HSE06 on r2SCAN+rVV10 geometries predicts that lanthanum-doped wurtzite Al0.67Sc0.33N (16.7% of cation sites) ((0001)-oriented film at +1% epitaxial strain, biaxial, one Al24Sc16La8N48 special quasirandom structure, uniform switching through the hexagonal layered (h-BN-type) phase) has a calculated E_gap (at the transition state) of 2.1 eV.
ωB97X-D3(BJ) predicts that gaseous RuO2Cl2⁻ (doublet, anion of: dichlorodioxoruthenium) has a Hirshfeld charge q(Ru) of 0.55 e, a net charge on each O atom from Hirshfeld population analysis of -0.42 e, a net charge on each Cl atom from Hirshfeld population analysis of -0.35 e, a Hirshfeld spin density on Ru of 0.46, a Hirshfeld spin population on each O atom of 0.29 and a Hirshfeld spin population on each Cl atom of -0.01.